Relaxed structures from a DFT study of CH3CH2O adsorbed on Rh(111) precovered with 2.5 Me-amd per nm²

They can include metastable forms and reference structures, such as a clean host or a free molecule. Learned potentials proposed many of the starting structures, and made any amorphous part.

A slab (C18H41N8ORh100), relaxed in rev-vdW-DF2 with the first 50 atoms held:
168
Lattice="13.4753 0 0 -6.7377 11.67 0 0 0 25" pbc="T T F"
Rh 0 1.556 6
Rh 2.695 1.556 6
Rh 5.39 1.556 6
Rh 8.085 1.556 6
Rh 10.78 1.556 6
Rh -1.347 3.89 6
Rh 1.348 3.89 6
Rh 4.043 3.89 6
Rh 6.738 3.89 6
Rh 9.433 3.89 6
Rh -2.695 6.224 6
Rh 0 6.224 6
Rh 2.695 6.224 6
Rh 5.39 6.224 6
Rh 8.085 6.224 6
Rh -4.043 8.558 6
Rh -1.347 8.558 6
Rh 1.348 8.558 6
Rh 4.043 8.558 6
Rh 6.738 8.558 6
Rh -5.39 10.892 6
Rh -2.695 10.892 6
Rh 0 10.892 6
Rh 2.695 10.892 6
Rh 5.39 10.892 6
Rh 1.348 0.778 8.2
Rh 4.043 0.778 8.2
Rh 6.738 0.778 8.2
Rh 9.433 0.778 8.2
Rh 12.128 0.778 8.2
Rh 0 3.112 8.2
Rh 2.695 3.112 8.2
Rh 5.39 3.112 8.2
Rh 8.085 3.112 8.2
Rh 10.78 3.112 8.2
Rh -1.347 5.446 8.2
Rh 1.348 5.446 8.2
Rh 4.043 5.446 8.2
Rh 6.738 5.446 8.2
Rh 9.433 5.446 8.2
Rh -2.695 7.78 8.2
Rh 0 7.78 8.2
Rh 2.695 7.78 8.2
Rh 5.39 7.78 8.2
Rh 8.085 7.78 8.2
Rh -4.043 10.114 8.2
Rh -1.347 10.114 8.2
Rh 1.348 10.114 8.2
Rh 4.043 10.114 8.2
Rh 6.738 10.114 8.2
Rh 1.35 2.335 10.342
Rh 0.001 9.336 10.341
Rh 5.395 9.33 10.345
Rh 2.698 0.002 10.37
Rh -1.351 2.341 10.375
Rh 4.048 2.348 10.371
Rh 6.75 2.326 10.369
Rh 9.421 2.329 10.373
Rh -2.683 4.654 10.372
Rh 0.003 4.667 10.37
Rh 2.711 4.66 10.367
Rh 5.396 4.665 10.374
Rh 8.087 4.684 10.368
Rh -4.044 7.005 10.363
Rh -1.334 6.992 10.374
Rh 1.344 6.989 10.376
Rh 4.058 6.996 10.371
Rh 6.743 6.985 10.413
Rh -5.392 9.348 10.378
Rh -2.695 9.347 10.375
Rh 2.694 9.347 10.372
Rh -6.723 11.663 10.375
Rh -1.361 11.665 10.372
Rh 1.347 11.666 10.373
Rh 4.033 11.661 10.377
Rh 0.012 1.558 12.506
Rh 2.693 1.576 12.502
Rh 5.389 1.552 12.499
Rh 10.808 1.558 12.505
Rh 1.361 3.879 12.5
Rh 6.742 3.866 12.497
Rh 9.43 3.875 12.507
Rh -2.701 6.239 12.509
Rh 2.681 6.24 12.502
Rh -4.046 8.549 12.508
Rh -1.344 8.555 12.507
Rh 1.338 8.56 12.505
Rh 4.037 8.567 12.502
Rh 6.738 8.559 12.517
Rh -0.017 10.875 12.502
Rh 5.399 10.886 12.51
Rh 8.095 1.543 12.636
Rh -1.336 3.887 12.64
Rh 4.039 3.896 12.64
Rh -0.007 6.22 12.644
Rh 5.368 6.224 12.639
Rh 8.105 6.205 12.644
Rh -2.697 10.884 12.638
Rh -5.38 10.895 12.656
Rh 2.694 10.9 12.654
H -3.014 6.104 14.536
O 8.387 5.77 14.608
N 8.169 1.43 14.676
N -1.215 4.012 14.677
N 4.105 4.033 14.678
N -0.03 6.021 14.681
N 5.175 6.106 14.671
N -5.169 10.947 14.694
N -2.837 10.906 14.681
N 2.568 11.064 14.696
H 2.87 2.348 14.789
H 10.89 2.439 14.813
H 6.872 3.07 14.769
H 0.717 7.965 14.836
H 5.849 8.081 14.785
H 3.318 9.118 14.824
H -0.779 10.531 14.771
H 6.232 10.742 14.825
H -4.194 8.299 15.007
C 9.561 6.166 15.239
C 8.793 0.45 15.337
C -0.515 4.952 15.322
C 4.705 5.04 15.325
C -3.996 11.009 15.338
C 7.575 2.531 15.428
C -1.594 10.855 15.444
C 3.52 2.945 15.452
C 11.635 2.947 15.451
C 0.656 7.052 15.451
C 5.704 7.217 15.456
C 3.148 9.983 15.486
C 7.084 10.968 15.488
H 1.695 6.761 15.705
H 5.432 0.176 15.845
H -1.111 2.178 15.773
H 8.323 3.274 15.76
C -3.951 7.577 15.81
H 0.153 0.293 15.935
H 4.29 2.26 15.859
H 6.688 6.969 15.886
H 4.125 10.257 15.927
H 9.798 5.428 16.04
H -2.967 7.849 16.229
H 6.999 2.174 16.302
H 2.892 3.315 16.283
H 11.104 3.335 16.34
H 5.005 7.527 16.255
H 2.473 9.653 16.298
H -1.644 10.127 16.274
H 7.099 10.211 16.294
H 0.114 7.311 16.379
H 8.761 7.666 16.6
C 8.929 0.541 16.844
C -0.26 4.801 16.807
C 4.857 4.98 16.83
C -3.998 11.196 16.84
H 1.938 0.211 17.144
H -0.257 3.746 17.1
H 0.711 5.231 17.081
H 5.806 5.438 17.137
H 9.846 0.048 17.187
H 8.963 1.585 17.174
H 4.846 3.947 17.192
H -3.048 11.608 17.195
H 4.044 5.526 17.34
H 8.079 0.055 17.352
H -1.034 5.314 17.404
H -4.167 10.236 17.358

A slab (C18H41N8ORh100), relaxed in rev-vdW-DF2 with the first 50 atoms held:
168
Lattice="13.4753 0 0 -6.7377 11.67 0 0 0 25" pbc="T T F"
Rh 0 1.556 6
Rh 2.695 1.556 6
Rh 5.39 1.556 6
Rh 8.085 1.556 6
Rh 10.78 1.556 6
Rh -1.347 3.89 6
Rh 1.348 3.89 6
Rh 4.043 3.89 6
Rh 6.738 3.89 6
Rh 9.433 3.89 6
Rh -2.695 6.224 6
Rh 0 6.224 6
Rh 2.695 6.224 6
Rh 5.39 6.224 6
Rh 8.085 6.224 6
Rh -4.043 8.558 6
Rh -1.347 8.558 6
Rh 1.348 8.558 6
Rh 4.043 8.558 6
Rh 6.738 8.558 6
Rh -5.39 10.892 6
Rh -2.695 10.892 6
Rh 0 10.892 6
Rh 2.695 10.892 6
Rh 5.39 10.892 6
Rh 1.348 0.778 8.2
Rh 4.043 0.778 8.2
Rh 6.738 0.778 8.2
Rh 9.433 0.778 8.2
Rh 12.128 0.778 8.2
Rh 0 3.112 8.2
Rh 2.695 3.112 8.2
Rh 5.39 3.112 8.2
Rh 8.085 3.112 8.2
Rh 10.78 3.112 8.2
Rh -1.347 5.446 8.2
Rh 1.348 5.446 8.2
Rh 4.043 5.446 8.2
Rh 6.738 5.446 8.2
Rh 9.433 5.446 8.2
Rh -2.695 7.78 8.2
Rh 0 7.78 8.2
Rh 2.695 7.78 8.2
Rh 5.39 7.78 8.2
Rh 8.085 7.78 8.2
Rh -4.043 10.114 8.2
Rh -1.347 10.114 8.2
Rh 1.348 10.114 8.2
Rh 4.043 10.114 8.2
Rh 6.738 10.114 8.2
Rh 4.043 2.336 10.344
Rh 0.005 4.669 10.345
Rh 2.697 9.337 10.339
Rh -4.042 11.669 10.342
Rh 5.408 0.012 10.41
Rh 8.09 -0.001 10.369
Rh -1.336 2.329 10.37
Rh 1.332 2.325 10.38
Rh 6.754 2.325 10.365
Rh 9.432 2.324 10.373
Rh -2.701 4.681 10.372
Rh 2.715 4.67 10.419
Rh 5.388 4.682 10.368
Rh 8.061 4.655 10.382
Rh -1.358 6.997 10.376
Rh 1.366 6.993 10.377
Rh 4.046 7.005 10.369
Rh 6.726 7.001 10.373
Rh 9.429 6.997 10.375
Rh -5.378 9.325 10.37
Rh -2.704 9.331 10.37
Rh -0.004 9.349 10.377
Rh 5.395 9.351 10.373
Rh -6.736 11.668 10.376
Rh 4.057 11.662 10.368
Rh 2.665 1.528 12.511
Rh 5.367 1.534 12.536
Rh 10.773 1.574 12.499
Rh -1.351 3.9 12.506
Rh 1.336 3.886 12.517
Rh 4.005 3.868 12.547
Rh 6.764 3.898 12.543
Rh 9.434 3.896 12.506
Rh 0.003 6.224 12.508
Rh 8.074 6.22 12.508
Rh -1.324 8.563 12.504
Rh 1.358 8.562 12.509
Rh 4.037 8.581 12.5
Rh 6.743 8.565 12.501
Rh -5.374 10.885 12.501
Rh -2.705 10.896 12.511
Rh 2.709 10.876 12.497
Rh 8.107 1.537 12.632
Rh 5.389 6.253 12.628
Rh -4.033 8.558 12.645
Rh 0.006 10.893 12.642
Rh 5.391 10.902 12.643
Rh -0.017 1.56 12.663
Rh -2.691 6.242 12.655
Rh 2.704 6.225 12.652
O 5.335 3.075 14.035
N 8.132 1.32 14.673
N -0.162 1.418 14.705
N 2.92 6.273 14.694
N 5.253 6.295 14.675
N -2.813 6.402 14.701
N -3.945 8.442 14.69
N 0.136 11.027 14.683
N 5.432 11.054 14.688
H 0.607 3.359 14.815
H -2.057 4.458 14.819
H 7.309 5.92 14.78
H 0.856 6.003 14.838
H 4.179 9.379 14.778
H -1.293 9.513 14.84
H -5.232 10.087 14.799
H 8.921 3.245 14.853
C 7.632 0.26 15.316
C 12.774 0.377 15.349
H 3.317 1.879 15.337
C 4.092 6.387 15.331
C -3.319 7.459 15.346
C 8.918 2.296 15.418
C 5.186 2.957 15.449
C 6.502 6.308 15.429
H 4.755 0.838 15.453
H 9.976 1.982 15.526
C 0.351 2.532 15.498
C -2.233 5.318 15.487
C 1.698 6.294 15.487
C -4.526 9.543 15.45
C -0.508 9.976 15.461
C 4.811 9.981 15.455
H 6.799 7.33 15.733
H 0.198 9.171 15.744
C 4.306 1.776 15.814
H 4.749 3.902 15.818
H -3.764 10.274 15.786
H 6.195 2.844 15.886
H -1.259 5.593 15.934
H 1.469 7.305 15.88
H 5.561 9.298 15.898
H 1.271 2.269 16.051
H -0.399 2.911 16.217
H 10.564 4.981 16.294
H 1.737 5.583 16.334
H 6.461 5.66 16.323
H -5.095 9.188 16.33
H 4.157 10.364 16.261
H 8.498 2.505 16.418
H -0.989 10.369 16.376
C 7.937 0.069 16.789
C 4.084 6.64 16.826
C 12.842 0.322 16.861
H 4.172 1.72 16.908
C -3.172 7.546 16.852
H 8.94 0.443 17.029
H 3.28 7.34 17.09
H 1.161 10.678 17.063
H 0.238 0.866 17.24
H -2.258 7.044 17.189
H 5.031 7.068 17.168
H -3.127 8.589 17.184
H 6.17 10.957 17.216
H 11.944 0.774 17.317
H 7.216 0.607 17.428
H 3.906 5.71 17.393
H -4.024 7.067 17.365

A slab (C18H41N8ORh100), relaxed in rev-vdW-DF2 with the first 50 atoms held:
168
Lattice="13.4753 0 0 -6.7377 11.67 0 0 0 25" pbc="T T F"
Rh 0 1.556 6
Rh 2.695 1.556 6
Rh 5.39 1.556 6
Rh 8.085 1.556 6
Rh 10.78 1.556 6
Rh -1.347 3.89 6
Rh 1.348 3.89 6
Rh 4.043 3.89 6
Rh 6.738 3.89 6
Rh 9.433 3.89 6
Rh -2.695 6.224 6
Rh 0 6.224 6
Rh 2.695 6.224 6
Rh 5.39 6.224 6
Rh 8.085 6.224 6
Rh -4.043 8.558 6
Rh -1.347 8.558 6
Rh 1.348 8.558 6
Rh 4.043 8.558 6
Rh 6.738 8.558 6
Rh -5.39 10.892 6
Rh -2.695 10.892 6
Rh 0 10.892 6
Rh 2.695 10.892 6
Rh 5.39 10.892 6
Rh 1.348 0.778 8.2
Rh 4.043 0.778 8.2
Rh 6.738 0.778 8.2
Rh 9.433 0.778 8.2
Rh 12.128 0.778 8.2
Rh 0 3.112 8.2
Rh 2.695 3.112 8.2
Rh 5.39 3.112 8.2
Rh 8.085 3.112 8.2
Rh 10.78 3.112 8.2
Rh -1.347 5.446 8.2
Rh 1.348 5.446 8.2
Rh 4.043 5.446 8.2
Rh 6.738 5.446 8.2
Rh 9.433 5.446 8.2
Rh -2.695 7.78 8.2
Rh 0 7.78 8.2
Rh 2.695 7.78 8.2
Rh 5.39 7.78 8.2
Rh 8.085 7.78 8.2
Rh -4.043 10.114 8.2
Rh -1.347 10.114 8.2
Rh 1.348 10.114 8.2
Rh 4.043 10.114 8.2
Rh 6.738 10.114 8.2
Rh 4.043 2.336 10.344
Rh 0.005 4.668 10.345
Rh 2.697 9.337 10.339
Rh -4.042 11.669 10.342
Rh 5.408 0.012 10.41
Rh 8.09 -0.001 10.369
Rh -1.336 2.329 10.37
Rh 1.332 2.325 10.38
Rh 6.754 2.325 10.366
Rh 9.432 2.324 10.373
Rh -2.701 4.681 10.373
Rh 2.715 4.67 10.419
Rh 5.388 4.682 10.369
Rh 8.061 4.655 10.382
Rh -1.358 6.997 10.376
Rh 1.366 6.993 10.377
Rh 4.046 7.005 10.369
Rh 6.726 7.001 10.373
Rh 9.429 6.997 10.375
Rh -5.378 9.325 10.37
Rh -2.704 9.331 10.37
Rh -0.004 9.349 10.377
Rh 5.395 9.351 10.373
Rh -6.736 11.667 10.376
Rh 4.057 11.662 10.368
Rh 2.665 1.528 12.511
Rh 5.367 1.534 12.537
Rh 10.773 1.574 12.499
Rh -1.351 3.9 12.506
Rh 1.336 3.886 12.517
Rh 4.005 3.868 12.547
Rh 6.763 3.898 12.543
Rh 9.434 3.896 12.506
Rh 0.003 6.224 12.508
Rh 8.074 6.22 12.508
Rh -1.324 8.563 12.504
Rh 1.357 8.562 12.509
Rh 4.037 8.581 12.5
Rh 6.743 8.565 12.501
Rh -5.374 10.884 12.501
Rh -2.705 10.896 12.511
Rh 2.709 10.876 12.497
Rh 8.107 1.537 12.632
Rh 5.389 6.253 12.629
Rh -4.033 8.558 12.645
Rh 0.006 10.893 12.642
Rh 5.391 10.902 12.644
Rh -0.017 1.559 12.663
Rh -2.691 6.242 12.656
Rh 2.704 6.225 12.652
O 5.335 3.075 14.036
N 8.132 1.32 14.674
N -0.164 1.417 14.706
N 2.92 6.273 14.694
N 5.253 6.296 14.676
N -2.812 6.402 14.701
N -3.946 8.441 14.69
N 0.135 11.028 14.683
N 5.431 11.052 14.689
H 0.609 3.357 14.818
H -2.055 4.459 14.82
H 7.31 5.927 14.78
H 0.856 6.003 14.838
H 4.186 9.372 14.773
H -1.295 9.514 14.84
H -5.237 10.083 14.799
H 8.921 3.245 14.853
C 7.63 0.26 15.317
C 12.77 0.377 15.349
H 3.314 1.882 15.337
C 4.092 6.387 15.331
C -3.318 7.459 15.346
C 8.917 2.296 15.418
C 5.184 2.957 15.45
C 6.501 6.311 15.43
H 4.749 0.839 15.453
H 9.975 1.981 15.528
C 0.348 2.53 15.499
C -2.232 5.319 15.487
C 1.698 6.294 15.487
C -4.528 9.542 15.451
C -0.51 9.977 15.462
C 4.806 9.981 15.455
H 6.795 7.332 15.738
H 0.195 9.172 15.746
C 4.302 1.777 15.815
H 4.749 3.903 15.819
H -3.767 10.275 15.783
H 6.193 2.843 15.887
H -1.257 5.594 15.933
H 1.469 7.304 15.88
H 5.554 9.304 15.911
H 1.265 2.265 16.057
H -0.404 2.911 16.215
H 4.14 10.366 16.25
H 10.567 4.982 16.295
H 1.736 5.583 16.334
H 6.462 5.659 16.322
H -5.094 9.187 16.332
H 8.496 2.506 16.418
H -0.992 10.372 16.375
C 7.934 0.07 16.79
C 4.082 6.64 16.826
C 12.835 0.331 16.863
H 4.168 1.722 16.909
C -3.17 7.548 16.852
H 8.936 0.445 17.031
H 3.281 7.343 17.089
H 1.157 10.68 17.064
H 0.256 0.838 17.236
H -2.257 7.045 17.188
H 5.03 7.064 17.17
H -3.121 8.592 17.183
H 6.114 10.969 17.229
H 11.959 0.832 17.313
H 7.212 0.609 17.427
H 3.9 5.711 17.393
H -4.022 7.072 17.367

A slab (C18H41N8ORh100), relaxed in rev-vdW-DF2 with the first 50 atoms held:
168
Lattice="13.4753 0 0 -6.7377 11.67 0 0 0 25" pbc="T T F"
Rh 0 1.556 6
Rh 2.695 1.556 6
Rh 5.39 1.556 6
Rh 8.085 1.556 6
Rh 10.78 1.556 6
Rh -1.347 3.89 6
Rh 1.348 3.89 6
Rh 4.043 3.89 6
Rh 6.738 3.89 6
Rh 9.433 3.89 6
Rh -2.695 6.224 6
Rh 0 6.224 6
Rh 2.695 6.224 6
Rh 5.39 6.224 6
Rh 8.085 6.224 6
Rh -4.043 8.558 6
Rh -1.347 8.558 6
Rh 1.348 8.558 6
Rh 4.043 8.558 6
Rh 6.738 8.558 6
Rh -5.39 10.892 6
Rh -2.695 10.892 6
Rh 0 10.892 6
Rh 2.695 10.892 6
Rh 5.39 10.892 6
Rh 1.348 0.778 8.2
Rh 4.043 0.778 8.2
Rh 6.738 0.778 8.2
Rh 9.433 0.778 8.2
Rh 12.128 0.778 8.2
Rh 0 3.112 8.2
Rh 2.695 3.112 8.2
Rh 5.39 3.112 8.2
Rh 8.085 3.112 8.2
Rh 10.78 3.112 8.2
Rh -1.347 5.446 8.2
Rh 1.348 5.446 8.2
Rh 4.043 5.446 8.2
Rh 6.738 5.446 8.2
Rh 9.433 5.446 8.2
Rh -2.695 7.78 8.2
Rh 0 7.78 8.2
Rh 2.695 7.78 8.2
Rh 5.39 7.78 8.2
Rh 8.085 7.78 8.2
Rh -4.043 10.114 8.2
Rh -1.347 10.114 8.2
Rh 1.348 10.114 8.2
Rh 4.043 10.114 8.2
Rh 6.738 10.114 8.2
Rh 1.348 2.333 10.339
Rh -1.344 7.002 10.341
Rh 4.044 7.004 10.342
Rh 9.43 6.995 10.339
Rh -2.695 9.338 10.345
Rh 10.783 0.01 10.372
Rh -1.347 2.336 10.369
Rh 4.045 2.345 10.377
Rh 6.741 2.349 10.368
Rh 9.449 2.325 10.368
Rh -2.68 4.68 10.414
Rh -0.007 4.663 10.378
Rh 2.713 4.662 10.38
Rh 5.394 4.671 10.373
Rh 8.074 4.658 10.374
Rh 1.347 7.012 10.377
Rh 6.737 7.015 10.371
Rh -5.375 9.325 10.415
Rh -0.019 9.325 10.416
Rh 2.683 9.33 10.373
Rh 5.405 9.332 10.371
Rh -6.722 11.663 10.365
Rh -4.052 11.66 10.383
Rh -1.339 11.669 10.377
Rh 1.332 11.663 10.367
Rh 5.387 1.535 12.505
Rh 0.018 1.56 12.493
Rh 2.693 1.556 12.511
Rh 8.087 1.557 12.499
Rh 1.358 3.884 12.505
Rh 9.411 3.901 12.506
Rh -2.704 6.196 12.547
Rh 0.021 6.211 12.507
Rh 2.702 6.229 12.508
Rh 5.38 6.249 12.503
Rh 8.062 6.214 12.501
Rh -4.046 8.557 12.53
Rh -1.343 8.554 12.544
Rh 4.043 8.56 12.512
Rh -2.697 10.915 12.513
Rh 2.717 10.907 12.498
Rh 5.373 10.905 12.502
Rh 10.784 1.562 12.64
Rh 6.735 3.883 12.638
Rh 1.355 8.575 12.647
Rh 6.731 8.573 12.646
Rh 0.014 10.892 12.648
Rh -1.347 3.882 12.651
Rh 4.056 3.887 12.661
Rh -5.4 10.895 12.654
O -2.766 7.741 14.047
N 10.902 1.68 14.683
N -1.392 3.691 14.691
N 4.276 3.878 14.704
N 6.608 3.888 14.683
N 6.806 8.703 14.691
N 1.287 8.757 14.691
N -5.705 10.83 14.693
N 0.17 10.805 14.692
H 9.58 0.068 14.798
H 5.635 0.791 14.819
H 1.543 1.184 14.754
H 8.672 3.545 14.779
H 2.212 3.608 14.828
H -0.587 5.616 14.827
H 2.011 6.804 14.828
H 5.805 6.867 14.777
C 11.572 2.636 15.335
C 5.449 3.949 15.345
C 0.829 9.836 15.336
C 7.271 9.774 15.345
C 6.372 0.262 15.449
C 10.302 0.593 15.446
C 7.857 3.897 15.436
C 1.391 0.351 15.459
C 3.055 3.841 15.499
C -0.745 4.736 15.475
C 6.252 7.601 15.469
C 1.924 7.699 15.467
C -2.994 7.761 15.454
H -3.442 9.869 15.477
H -4.027 7.407 15.636
H 7.157 0.995 15.717
H 8.134 4.914 15.778
H 2.949 7.97 15.788
H -1.741 9.472 15.814
H 4.314 11.511 15.767
H 0.249 4.426 15.85
H -2.296 7.046 15.925
H 2.338 0.221 16.019
H 2.833 4.815 15.977
C -2.779 9.16 15.996
H 7.029 7.068 16.052
H 0.596 0.653 16.164
H 5.456 7.933 16.161
H 9.752 0.957 16.333
H 3.088 3.06 16.282
H 7.827 3.22 16.31
H -1.362 5.054 16.334
H 1.33 7.42 16.357
H -0.89 11.61 16.367
C 11.754 2.53 16.836
C 1.081 9.956 16.826
C 5.459 4.101 16.852
C 7.208 9.786 16.859
H -0.763 2.964 17.147
H -2.985 9.194 17.079
H 2.069 9.553 17.083
H 11.734 1.486 17.168
H 6.356 4.629 17.193
H 4.584 4.665 17.197
H 6.199 10.071 17.205
H 1.045 10.999 17.155
H 7.423 8.791 17.268
H -5.551 10.491 17.29
H 5.437 3.117 17.352
H 10.955 3.069 17.375
H 0.332 9.391 17.408
